Computed values

Within DFT-r2SCAN, Na₂LiRhCl₆ in No. 146 (uniaxially strained by +1.6% along [0001], zero transverse strain) is found to have an average distance from each atom to its closest neighbor of 2.463 Å, a min. Cl–1NN distance of 2.367 Å and a d_max from Cl to its first coordination shell of 2.859 Å.
ZrGa7 in Fm-3m was studied in DFT-PBEsol, where its volume per atom equals 17.3 Å^3/atom.
MnSn₄ in No. 69 was studied in DFT-HSE06, where its computed E_gap equals 0.00 eV.
Within PET-MAD-S 1.6 (machine-learned potential), LiAsN2 in I-42d is found to have a formation energy per atom of -0.26 eV per atom.
Within HSE12s+SOC, Zr2N in P-3m1 is found to have a computed E_gap of 0.00 eV.
Within DD-PBE0, SrCaNBr in No. 186 is found to have a computed E_gap of 3.79 eV.
Within PET-MAD-S 1.6 (machine-learned potential), BaCuSn₃ in No. 107 is found to have a volume per atom of 26.8 Å^3/atom.
Sc₃GaO in No. 221 was studied in HISS+SOC, where its DOS near E_F (about ±0.2 eV) equals 0.511 states/eV per atom.
Within PET-OMat-S (machine-learned potential), CaInVF₆ in No. 149 (uniaxially strained by -2.25% along [0001], zero transverse strain) (remark: without LO-TO splitting) is found to have a highest Γ-point phonon frequency of 472 1/cm.
Within DFT-r2SCAN, PtNi₃Se₆ in No. 146 (remark: without LO-TO splitting) is found to have a highest Γ-point phonon frequency of 242 1/cm.
ZrTiPd in I4mm was studied in DFT-PBEsol, where its ⟨ρλ⟩ (orientational average) equals 12.61 10⁻¹⁶ Ω m², its resistivity–mean free path product in the basal plane equals 11.74 10⁻¹⁶ Ω m², its product of resistivity and electron mean free path along the c direction equals 14.81 10⁻¹⁶ Ω m², its Poisson's ratio (Voigt–Reuss–Hill average) equals 0.358, its longitudinal acoustic velocity (polycrystalline average) equals 5.107 km s⁻¹ and its aggregate shear-wave velocity V_S equals 2.403 km s⁻¹.
InAl3Sb4 in Cm was studied in DFT-r2SCAN (remark: without LO-TO splitting), where its highest Γ-point phonon frequency equals 317 1/cm.